Computed values

Q: What does DFT (r2SCAN) give for Zr-doped anatase TiO2 (I41/amd) with 6.25% of the Ti sites substituted (1.8×10²¹ cm⁻³) (neutral dopants arranged periodically, fixed undoped r2SCAN cell, without spin-orbit interaction) (remark: not checked against measurements)?
A: The no. of free carriers per dopant (host conduction or valence band) is 0.00.

Task: estimate the r²SCAN+rVV10 result for the band of the antisymmetric N-H stretch of hydrogen-bonded NH2 bonded to Si (4 modes per cell) at the reacting site before the step N-H* + Hf(NMe2)4 → N-Hf(NMe2)3* + HNMe2 on β-Si3N4(10-10) with 4.5 NH2 and 4.5 NH per nm² (1.3 nm² cell) (remark: such values missed their lab check in r2SCAN+rVV10).
Answer: mean harmonic wavenumber weighted by IR intensity 3532 cm^-1 and harmonic frequency of the deuterated isotopologue (D replacing H) 2597 cm^-1

Task: estimate the LC-ωPBE-D3(BJ)/SMD//B3LYP-D4 result for the oxidation by H2SO5 in water of the Si-C bond of Si(OH)2F-CH2SiH3, a molecular model of SiC or SiCO (3 additional explicit water molecules, 1 M preassociated etchant, stepwise oxidation) (remark: this method missed its lab check; the change with temperature is unreliable).
Answer: decadic logarithm of the Eyring–Polanyi rate per bond in s⁻¹ at 80 °C with the pre-formed etchant complex at 1 mol dm⁻³ -12.3 and decadic logarithm of the Eyring–Polanyi rate per bond in s⁻¹ at 130 °C with the pre-formed etchant complex at 1 mol dm⁻³ -10.5

Task: estimate the hybrid DFT (HSE06) result for a defect pair of a magnesium dopant on a silicon site and a boron dopant on a silicon site (Mg_Si–B_Si) in 4H-SiC (P6_3mc) (4H host, +1 charge state, spin-1 center on two quasi-cubic Si sites, symmetry close to C1) (remark: such values missed their lab check; not corrected for spin contamination).
Answer: ZFS parameter D (spin-spin only) 1655 MHz and magnitude of the transverse zero-field splitting from dipolar spin-spin coupling alone 219 MHz